O diffusion into the Al-terminated θ-CuAl2(001) surface, O coverage 9.6 nm⁻² (7 per cell), least strongly bound atom, lowest-energy adsorption site → lowest-energy subsurface site (depth ≤ 2.15 Å), others stay on the surface by rev-vdW-DF2 (remark: not checked against measurements; the layer reconstructs the surface, and other reconstructions may be lower; a whole plane shifted sideways, so it may depend on the slab's size) → overall activation barrier Ea (not ZPE-corrected) 0.81 eV, ΔZPE‡ -0.03 eV, pre-exp. factor (300 °C) 7.2e+12 s⁻¹
cleavage of the WS–S bond in gas-phase WS2 by B2GP-PLYP-D3(BJ)//ωB97X-D3(BJ) (remark: not checked against measurements; a ground state's spin is unsure; spin-contaminated) → dissociation energy at 0 K 5.36 eV
gaseous PbI2 by PBE0-D3(BJ) → permanent dipole moment 3.63 D, E(HOMO) -7.27 eV, computed HOMO/LUMO gap, ΔEH-L 3.99 eV, ZPE 2.3 kJ mol⁻¹, S° at T = 298 K 348 J/(mol K), strongest infrared absorption peak, harmonic wavenumber 163 cm-1
SiH2Cl2* → SiH2Cl* + Cl* on Mo(110) by rev-vdW-DF2 (remark: this method missed its lab check; it probably has a faster way to split) → forward activation barrier from the adsorbed reactant 0.01 eV, apparent activation energy relative to the gas-phase reactant -2.56 eV